Task: estimate the r2SCAN+D3(BJ) result for phosphorus substituting for selenium (site 2 of 5) in Hf<sub>5</sub>S<sub>3</sub>Se<sub>5</sub>Te<sub>2</sub> (space group P3m1) (1 out of 15).
Answer: substitutional energy 1.47 eV

Q: What does PET-OMat-S (machine-learned potential) give for silver substituting for palladium (site 2 of 3) in PtPd<sub>5</sub> (space group P-6m2) (1 out of 45)?
A: The substitutional energy is -0.03 eV.

Q: What does GGA-PBEsol give for indium substituting for germanium (site 3 of 3) in Ca<sub>5</sub>Ge<sub>3</sub>O (space group Fmmm) (1 out of 12)?
A: The substitutional energy is 0.60 eV.

Q: What does OFR2 give for silver substituting for magnesium in pyrite-type MgO<sub>2</sub> (1 out of 16) (remark: doubtful: it includes the strain energy of another functional's geometry)?
A: The substitutional energy is 6.32 eV.

Q: What does r2SCAN meta-GGA give for nickel substituting for platinum (next to 6 Te) in Pt<sub>2</sub>Te<sub>3</sub> (space group R-3m) (1 out of 16)?
A: The substitutional energy is 0.76 eV.

Task: estimate the SevenNet-l3i5 (machine-learned potential) result for fluorine substituting for oxygen (2-fold site) in CdPtRh<sub>2</sub>O<sub>6</sub> (space group Cmmm) (1 out of 24).
Answer: substitutional energy -1.15 eV

Task: estimate the r2SCAN meta-GGA result for Mn substituting for Ti (next to 2 Ir and 6 Ru) in Ti6Ru5Ir (space group Immm) (1 in 12).
Answer: substitutional energy 0.86 eV

Q: What does revTPSS give for antimony substituting for bismuth in rhombohedral double perovskite Ba<sub>2</sub>BiTaO<sub>6</sub> (1 out of 4) (remark: doubtful: it includes the strain energy of another functional's geometry)?
A: The substitutional energy is 0.10 eV.

Task: estimate the mBEEF result for molybdenum substituting for tungsten in WRuB<sub>4</sub> (space group P-6m2) (1 out of 4) (remark: doubtful: it includes the strain energy of another functional's geometry).
Answer: substitutional energy -0.07 eV

Task: estimate the GGA-PBEsol result for antimony substituting for silicon (site 1 of 2) in two-layer pseudowollastonite (CaSiO<sub>3</sub>) (1 out of 6).
Answer: substitutional energy 6.51 eV

Task: estimate the GGA-PBEsol result for indium substituting for palladium (next to 4 Ca and 8 Pd) in CaTaPd<sub>6</sub> (space group P4/mmm) (1 out of 24).
Answer: substitutional energy -0.13 eV

Q: What does HSE06 hybrid DFT give for phosphorus substituting for selenium in Y<sub>2</sub>CdSe<sub>4</sub> (space group I4<sub>1</sub>/amd) (1 out of 16) (remark: doubtful: it includes the strain energy of another functional's geometry)?
A: The substitutional energy is 3.13 eV.

Task: estimate the r2SCAN meta-GGA result for lead substituting for bismuth (site 2 of 3) in La<sub>2</sub>RhBi<sub>4</sub> (space group P-4m2) (1 out of 16).
Answer: substitutional energy 0.32 eV

Q: What does LAK give for tin substituting for antimony in Pd<sub>2</sub>SbTe<sub>3</sub> (space group P-3) (1 out of 6) (remark: doubtful: it includes the strain energy of another functional's geometry)?
A: The substitutional energy is -0.11 eV.

Q: What does MACE-MPA-0 (machine-learned potential) give for mercury substituting for zinc in Mg<sub>2</sub>LaZn<sub>3</sub> (space group P6/mmm) (1 out of 18)?
A: The substitutional energy is -0.11 eV.

Q: What does AM05 give for chlorine substituting for selenium (site 2 of 2) in Pb<sub>8</sub>SSe<sub>6</sub>Te (space group Cmmm) (1 out of 12) (remark: doubtful: it includes the strain energy of another functional's geometry)?
A: The substitutional energy is -0.33 eV.

Task: estimate the HSE06 hybrid DFT result for S substituting for P (site 4 of 6) in GaAl2P3 (space group Pm) (1 in 12) (remark: doubtful: it includes the strain energy of another functional's geometry).
Answer: substitutional energy 0.71 eV

Q: What does r2SCAN meta-GGA give for substitutional Cd on the Co site in Ba2CoO6Re (space group Fm-3m, cubic) (substituted fraction x = 1/4) (remark: not the ground state)?
A: The substitutional energy is 0.39 eV.

Task: estimate the MS0 result for hafnium substituting for titanium (site 1 of 2) in Ti<sub>3</sub>V<sub>2</sub>CrC<sub>6</sub> (space group C2/m) (1 out of 6) (remark: doubtful: it includes the strain energy of another functional's geometry).
Answer: substitutional energy -0.53 eV

Task: estimate the optPBE-vdW result for titanium substituting for zirconium in Zr<sub>2</sub>PdAl<sub>3</sub> (space group R-3m) (1 out of 8).
Answer: substitutional energy 0.48 eV

Task: estimate the HSE06 hybrid DFT result for lead substituting for indium (site 4 of 4) in In<sub>4</sub>Ga<sub>4</sub>As<sub>7</sub>Sb (space group Pm) (1 out of 8) (remark: doubtful: it includes the strain energy of another functional's geometry).
Answer: substitutional energy 1.49 eV

Task: estimate the GGA-PBEsol result for arsenic substituting for phosphorus (6-fold site) in Mo<sub>2</sub>P<sub>3</sub> (space group P-6m2) (1 out of 21).
Answer: substitutional energy 1.03 eV

Q: What does GGA-PBEsol give for vanadium substituting for copper in stannite Cu<sub>2</sub>CdSnSe<sub>4</sub> (space group I-42m) (1 out of 8) (remark: doubtful)?
A: The substitutional energy is 0.80 eV.

Q: What does r2SCAN meta-GGA give for nitrogen substituting for sulfur (site 3 of 4) in Ca<sub>2</sub>GeS<sub>4</sub> (space group P2<sub>1</sub>) (1 out of 16)?
A: The substitutional energy is 3.11 eV.

Task: estimate the MACE-MPA-0 (machine-learned potential) result for silver substituting for zinc in Sc<sub>4</sub>Ru<sub>2</sub>ZnGa (space group R-3m) (1 out of 4).
Answer: substitutional energy 0.22 eV

Q: What does r2SCAN+rVV10 give for silver substituting for tin in Pb<sub>3</sub>SnSe<sub>2</sub>Te<sub>2</sub> (space group P4mm) (1 out of 4)?
A: The substitutional energy is 0.62 eV.

Q: What does r2SCAN meta-GGA give for Ni substituting for Pd in LaPd2F8 (space group C2/m) (1 in 6) (remark: doubtful: the cells may be in different spin or electronic states, so their differences needn't come from the stated change)?
A: The substitutional energy is -1.86 eV.

Q: What does GGA-PBEsol give for nitrogen substituting for oxygen (4-fold site) in CaCu<sub>2</sub>O<sub>3</sub> (space group Pmmn) (1 out of 24)?
A: The substitutional energy is 3.85 eV.

Task: estimate the MACE-MPA-0 (machine-learned potential) result for iodine substituting for chlorine (next to 2 Cd and 2 Sr) in SrPbCdO<sub>2</sub>Cl<sub>2</sub> (space group Cm) (1 out of 8).
Answer: substitutional energy 1.07 eV

Q: What does TM give for lead substituting for platinum in TiWCoPt (space group Pmmm) (1 out of 8) (remark: doubtful: it includes the strain energy of another functional's geometry)?
A: The substitutional energy is 2.55 eV.

Q: What does HSE06 hybrid DFT give for sulfur substituting for selenium (site 2 of 4) in TaWSe<sub>2</sub>Te<sub>2</sub> (space group P3m1) (1 out of 12) (remark: doubtful: it includes the strain energy of another functional's geometry)?
A: The substitutional energy is -0.32 eV.

Q: What does HSE06 hybrid DFT give for arsenic substituting for nitrogen (site 1 of 5) in Ga<sub>7</sub>AlN<sub>5</sub>P<sub>3</sub> (space group Pm) (1 out of 10)?
A: The substitutional energy is 0.60 eV.